A surface Ti atom (bonded to 5 O, and to F of the adsorbate; 0.7 Å below the adsorbate-free surface's top heavy atom; one of 2 alike) beside intact adsorbed ClF3 on clean anatase-TiO<sub>2</sub>(101) slab (θ = 0.86 nm⁻²) was studied in r²SCAN ΔSCF on r²SCAN+rVV10 geometries (remark: its lab check passed, but had no case like this; at best metastable, as a reacted form is lower; less sure for a transition metal in a compound), where its binding energy offset of the titanium 2p3/2 photoemission peak from the substrate's own peak equals 0.00 eV, its ΔBE_initial(Ti 2p3/2) vs. substrate peak equals -0.22 eV and its relaxation contribution to the Ti 2p3/2 chemical shift with respect to the substrate peak equals 0.22 eV.

A surface Ti atom (bonded to 3 N, and to 2 F of the adsorbate; 0.9 Å above the adsorbate-free surface's top heavy atom) beside reacted SF6 (split into F4S (with no bond to the surface) and 2 × F (on Ti)) on TiN(111), with a full layer of NH in the places of the next N (coverage 1.08 per nm²) was studied in RPBE ΔSCF on r²SCAN+rVV10 geometries (remark: its lab check passed, but had no case like this; an idealized termination; other products may be lower), where its binding energy offset of the titanium 2p3/2 photoemission peak from the substrate's own peak equals 1.29 eV.

Within r²SCAN ΔSCF on r²SCAN+rVV10 geometries, a surface Ti atom (bonded to 7 Si, and to O of the adsorbate; 0.1 Å below the adsorbate-free surface's top heavy atom) beside reacted W(CO)6 (split into C6O5W (on Si and Ti) and O (on Si and Ti)) on clean C54-TiSi<sub>2</sub>(001) (θ = 0.64 nm⁻²) (remark: its lab check passed, but had no case like this; the thin slab distorts; the surface is metastable, as it has a lower form; other products may be lower) is found to have a binding energy offset of the titanium 2p3/2 photoemission peak from the substrate's own peak of 0.47 eV, a ΔBE_initial(Ti 2p3/2) vs. substrate peak of 0.80 eV and a relaxation contribution to the Ti 2p3/2 chemical shift with respect to the substrate peak of -0.33 eV.

Within r²SCAN ΔSCF on r²SCAN+rVV10 geometries, a Ti atom (in C6H18N3Ti; bonded to 3 N, and to O of the surface) of the adsorbed product of the step O-H* + Ti(NMe2)4 → O-Ti(NMe2)3* + HNMe2 on hydroxylated cubic bixbyite Y<sub>2</sub>O<sub>3</sub>(111) (3.1 bridging OH/nm²) (θ = 0.52 nm⁻²) (remark: not checked against measurements; the product may have lower forms; less sure, as electrons probably drifted into a level that the hole pulls down; less sure for a transition metal in a compound) is found to have a core-level Ti 2p3/2 binding-energy shift (relative to Ti bonded to 4 N in gaseous Ti(NMe2)4) of -0.32 eV and a final-state (screening) part of the Ti 2p3/2 shift (relative to Ti bonded to 4 N in gaseous Ti(NMe2)4) of -0.59 eV.

A Ti atom (in I3Ti; bonded to 3 I, and to 4 Mo of the surface) of reacted TiI4 (split into I3Ti (on Mo) and I (on Mo)) on bare Mo(110) slab (θ = 0.89 nm⁻²) was studied in RPBE ΔSCF on r²SCAN+rVV10 geometries (remark: not checked against measurements; other products may be lower; less sure for a transition metal in a compound), where its core-level Ti 2p3/2 binding-energy shift (relative to Ti bonded to 4 I in gaseous titanium tetraiodide, after adding the adsorbate-free surface's work function) equals -4.60 eV.

Within HSE06 ΔSCF on r²SCAN+rVV10 geometries, a Ti atom (in C6H18N3Ti; bonded to 3 N, and to F of the surface) of reacted Ti(NMe2)4 (split into C6H18FN3Ti (with F from the slab, with no bond to the surface) and C2H6N (on Si)) on F–Si(100)(2×1) with one Si–F bond per dimer atom (θ = 0.85 nm⁻²) (remark: not checked against measurements; other products may be lower; less sure for a transition metal in a compound) is found to have a core-level Ti 2p3/2 binding-energy shift (relative to Ti bonded to 4 N in gaseous Ti(NMe2)4) of 1.19 eV.

Within r²SCAN ΔSCF on r²SCAN+rVV10 geometries, a Ti atom (bonded to 4 F, and to O of the surface) of intact adsorbed TiF4 on Ru(0001)-(2×2) with 0.25 ML of O in hcp sites (θ = 0.99 nm⁻²) (remark: not checked against measurements; a bond of the surface opens; less sure for a transition metal in a compound) is found to have an E<sub>B</sub>(Ti 2p3/2) + Φ(adsorbate-free surface) − E<sub>B</sub>(Ti 2p3/2 of Ti bonded to 4 F in gas-phase TiF<sub>4</sub>) of -5.55 eV, a Ti 2p3/2 binding-energy shift excluding final-state relaxation, with the pre-adsorption surface work function added (reference: Ti bonded to 4 F in gas-phase TiF<sub>4</sub>) of -0.83 eV and a final-state (FS) term of the Ti 2p3/2 CLS (ref. Ti bound to 4 F in TiF<sub>4</sub> gas, adsorbate-free surface WF added) of -4.72 eV.